First-principles data

cubic perovskite SrFeO3 (Pm-3m), spins alternating (110) planes by DFT-PBEsol -> electronic density of states near the Fermi level (within about 0.4 eV) 0.346 states/eV per atom, maximum local spin moment 2.851 μB, energy difference E − E(FM start) 191.1 meV per Fe atom [lab value: SrFeO3 (perovskite, Pm-3m): ordered moment 2.7 μB (for Fe, 77 K, helical spin structure)]